DFT results

Within r2SCAN+rVV10, C17H12N2O (P-1, No. 2) is found to have an average net Bader charge per C atom of 0.17 e, an average net Bader charge per H atom of 0.07 e, an average net Bader charge per O atom of -1.16 e and an average net Bader charge per N atom of -1.27 e.
Mg1 Pt1 Zn4 (P6/mmm, No. 191) was studied in r2SCAN meta-GGA, where its imaginary part of the interband dielectric function at 3 eV equals 12 and its imaginary part of the interband dielectric function at 5 eV equals 6.5.
Ce1 Cs3 Pb2 S6 (C2/m, No. 12) was studied in r2SCAN+rVV10, where its mean atomic volume equals 30.6 Å^3/atom.
CaLaCrWO6 (Pc) was studied in r2SCAN+U, where its average net Bader charge per Ca atom equals 1.61 e, its average net Bader charge per La atom equals 2.13 e, its average net Bader charge per Cr atom equals 1.87 e, its average net Bader charge per W atom equals 2.45 e and its average net Bader charge per O atom equals -1.34 e.
Co1 O7 P2 Ra1 (P-1, No. 2) was studied in r2SCAN+U, where its mean atomic volume equals 13.7 Å^3/atom.
In2 Rh4 Sc1 Zn1 (P4/mmm, No. 123) was studied in r2SCAN meta-GGA (remark: metallic, and in good metals electrons carry most of the heat), where its bulk-to-shear modulus ratio equals 2.21, its speed of sound (longitudinal) equals 5.26 km s⁻¹, its transverse wave speed c_T equals 2.80 km s⁻¹, its Debye velocity equals 3.13 km s⁻¹, its Debye temperature (Θ_D) equals 372 K and its κ_L,min equals 0.97 W/m·K.
Within r2SCAN meta-GGA, La5 Pt1 Zn2 (Pbam, No. 55) is found to have a formation enthalpy of -0.46 eV/atom.
Sr3Co2CmO8 (Cm, No. 8) was studied in r2SCAN+U, where its formation enthalpy equals -2.46 eV/atom.
Within r2SCAN+rVV10, BaSrCu (Pm) is found to have a Drude plasma energy ħΩ_p of 1.72 eV, a root mean square (RMS) electron velocity on the Fermi surface of 2.97 ×10⁵ m/s, a figure of merit ρ_0λ of 54.3 ×10⁻¹⁶ Ω m², a minimum plasma frequency of 1.56 eV, a maximum Drude plasma frequency of 1.79 eV and a resistivity–mean free path product along the best axis of 49.1 ×10⁻¹⁶ Ω m².
Ca1 Cu1 F1 Se1 (P4/nmm, No. 129) was studied in r2SCAN meta-GGA, where its principal EFG component V_zz at the Ca site equals 0.90 ×10²¹ V/m², its η of the EFG at Ca equals 0.00, its abs(C_Q) for Ca equals 0.892 MHz, its highest zero-field quadrupole resonance frequency of the Ca nuclei equals 0.191 MHz, its principal EFG component V_zz at the Cu site equals -0.49 ×10²¹ V/m² and its η of the EFG at Cu equals 0.00.
vuagnatite (CaAlSiO4(OH)) was studied in r2SCAN meta-GGA, where its minimum H–O interatomic distance equals 1.02 Å, its minimum Si–O interatomic distance equals 1.62 Å, its minimum Al–O interatomic distance equals 1.84 Å and its minimum Ca–O interatomic distance equals 2.32 Å.
Within r2SCAN+rVV10, C4H12ORe (C2/c, No. 15) is found to have an average Bader volume per Re atom of 14.0 Å3, an average Bader volume per H atom of 6.3 Å3, an average Bader volume per C atom of 11.6 Å3 and an average Bader volume per O atom of 18.8 Å3.
La1 Y7 (Fm-3m, No. 225) was studied in r2SCAN meta-GGA, where its bulk modulus −V(∂P/∂V) equals 35.1 GPa.
Pd3 Pt4 Sb1 (I4/mmm, No. 139) was studied in r2SCAN meta-GGA, where its DOS at E_F equals 1.07 per eV per atom.
Y4NiAl (P21/m) was studied in r2SCAN meta-GGA, where its Y 4d orbital occupancy per atom equals 2.1, its centre of gravity of the occupied Y 4d states with respect to the Fermi energy equals -1.43 eV, its Ni 3d orbital occupancy per atom equals 8.9, its centre of gravity of the occupied Ni 3d states with respect to the Fermi energy equals -1.96 eV, its Al 3p orbital occupancy per atom equals 2.5 and its centre of gravity of the occupied Al 3p states with respect to the Fermi energy equals -1.55 eV.
Within r2SCAN meta-GGA, Ac1 B2 Br1 O4 (P-1, No. 2) is found to have an electron effective mass m* of 1.50 m_0.
C2 Li1 O6 Yb1 (C2/c, No. 15) was studied in r2SCAN meta-GGA, where its Yb 5d orbital occupancy per atom equals 1.1, its barycentre of the filled part of the Yb 5d band referenced to the valence band edge E_v equals -4.33 eV, its Yb 4f orbital occupancy per atom equals 13.1, its barycentre of the filled part of the Yb 4f band referenced to the valence band edge E_v equals -1.45 eV, its C 2p orbital occupancy per atom equals 1.4 and its barycentre of the filled part of the C 2p band referenced to the valence band edge E_v equals -6.05 eV.
Within r2SCAN meta-GGA, Ta3 V2 W3 (Immm, No. 71) is found to have a B_0 of 225 GPa.
Al2 Ca1 Cu1 (Cmcm, No. 63) was studied in r2SCAN meta-GGA, where its B_0 equals 58 GPa.
NiSiF6·6H2O (R-3, No. 148) was studied in r2SCAN+U+rVV10, where its minimum H–O interatomic distance equals 0.97 Å, its minimum Si–F interatomic distance equals 1.69 Å and its minimum Ni–O interatomic distance equals 2.05 Å.
Within r2SCAN+rVV10, Al1 P1 Si1 Sr2 (P21/m, No. 11) is found to have a B_0 of 40 GPa.
Within r2SCAN+U shifted to the HSE06 gap, Ca1 Mn3 O14 P4 (P21/c, No. 14) is found to have a refractive index along the b axis at 589 nm of 1.68, a 589 nm index of refraction with vibration direction approximately normal to (100) of 1.69 and a 589 nm refractive index for polarization 7° off the c-axis of 1.69.
Ba1 Ga1 Gd1 O7 Zn3 (P63mc, No. 186) was studied in r2SCAN meta-GGA, where its G equals 43.1 GPa, its Young's modulus E equals 116 GPa, its Poisson ratio (ν) equals 0.35, its density equals 6.13 g/cm3, its bulk modulus −V(∂P/∂V) equals 126 GPa and its universal anisotropy factor A_U equals 0.07.
Within r2SCAN meta-GGA, C3 Ga2 V5 (R-3m, No. 166) is found to have a ρ × λ (worst axis) of 66.6 ×10⁻¹⁶ Ω m².